- non-crystalline Se-Ga-Si (25 at.% Ga and 15 at.% Si, balance Se): r2SCAN+rVV10 (remark: a learned potential made the glass) mass density 4.170 g/cm3, Young's modulus E 27.5 GPa, mean coordination number (MCN) 2.96, average bond length d_avg 2.387 Å, formation energy E_f -0.478 eV atom⁻¹
- non-crystalline S-Ga-Ge (20 at.% Ga and 18 at.% Ge, balance S): r2SCAN+rVV10 (remark: a learned potential made the glass) mass density 3.141 g/cm3, Young's modulus E 30.4 GPa, mean coordination number (MCN) 2.93, average bond length d_avg 2.273 Å, formation energy E_f -0.470 eV atom⁻¹
- non-crystalline As-Se-Sn-Sb (30 at.% Se, 15 at.% Sn and 5 at.% Sb, balance As): r2SCAN+rVV10 (remark: a learned potential made the glass) mass density 5.177 g/cm3, Young's modulus E 26.5 GPa, mean coordination number (MCN) 2.88, average bond length d_avg 2.598 Å, formation energy E_f -0.0577 eV atom⁻¹
- a-Ta-Si-Hf (37 at.% Si and 13 at.% Hf, balance Ta): DFT (r2SCAN) (remark: a learned potential made the glass) mass density 12.18 g/cm3, mean coordination number (MCN) 11.9, average bond length d_avg 2.886 Å, formation energy E_f -0.326 eV atom⁻¹
- non-crystalline Ge-Te-Se (36 at.% Te and 24 at.% Se, balance Ge): r2SCAN+rVV10 (remark: a learned potential made the glass) mass density 5.103 g/cm3, Young's modulus E 24.7 GPa, mean coordination number (MCN) 2.81, average bond length d_avg 2.573 Å, formation energy E_f -0.0369 eV atom⁻¹
- amorphous Si30Zn29Ga21W20 oxide: r2SCAN+rVV10 (remark: a learned potential made the glass) mass density 4.304 g/cm3, Young's modulus E 55.8 GPa, mean number of nearest neighbours around a cation 4.31, average bond length d_avg 1.820 Å, formation energy E_f -2.26 eV atom⁻¹
- amorphous Ga24Ge14Se62: r2SCAN+rVV10 (remark: a learned potential made the glass) mass density 4.585 g/cm3, Young's modulus E 29.0 GPa, mean coordination number (MCN) 2.98, average bond length d_avg 2.422 Å, formation energy E_f -0.431 eV atom⁻¹
- amorphous La78Sc14Zr8 oxide: r2SCAN+rVV10 (remark: a learned potential made the glass) mass density 5.970 g/cm3, Young's modulus E 91.0 GPa, mean number of nearest neighbours around a cation 6.37, average bond length d_avg 2.393 Å, formation energy E_f -3.70 eV atom⁻¹